First-principles data

Formula & Symmetry & Functional & Result \\
\hline
Hf2Mo2N & P4/mmm & r²SCAN & ΔE_f -0.83 eV atom⁻¹ \\
LuFe4Si2 & Pnnm & r²SCAN & D_calc 7.92 g/cm^3; energy above the lowest-energy combination of other phases 12 meV per atom; E_coh per atom 5.01 eV atom⁻¹; N(E_F) 0.49 per eV per atom \\